First-principles data

At the r2SCAN level, Ca2Ge3Pt (P6/mmm, #191) shows a formation energy of -0.82 eV per atom. According to DD-RSH-CAM, a vacancy on the P sublattice (V_{P}) in AsBePSi (Cc, #9) has a transition level above valence band (+1/0) of 0.87 eV, a transition level below conduction band (+1/0) of 0.88 eV, a transition level above valence band (0/-1) of 1.45 eV and a transition level below conduction band (0/-1) of 0.31 eV. According to r2SCAN, a neutral vacancy on the P sublattice (V_{P}) in WC-type MoP (P-rich growth conditions) has a formation energy of 3.18 eV. At the r²SCAN with HSE06 band edges level, a S interstitial (S_{i}) in Ag10S11Si3 (P-1, #2) (growth conditions most conducive to defect formation) (remark: further charges may be stable) shows a formation energy with Fermi level in mid gap of 0.64 eV. According to r²SCAN+rVV10, Bi (I4/mmm, #139) has a computed band gap with spin-orbit coupling of 0.00 eV. As measured, Bi (phase not stated) has a band gap of 0.8 eV (monolayer, planar honeycomb bonded to SiC(0001), topologically nontrivial gap). At the HSE06 level, In on Cd's site in MgCdSe2 (P3m1) (remark: further charges may be stable) shows a transition level above valence band (+1/0) of 2.33 eV and a transition level below conduction band (+1/0) of 0.04 eV. At the r2SCAN level, Fe as a dilute alloying solute in RhZr (Pnma, #62) (remark: it replaces Rh) shows a heat of solution at saturation of 0.71 eV, a change of volume of -2.1 Å³ per solute atom and a solute moment of 2.0 μB. According to r²SCAN+rVV10, the (010) facet of In2S3Si (P-1, #2) (In-terminated, with InS2 beneath) has an outer atoms move out from slab middle (In) of -0.11 Å.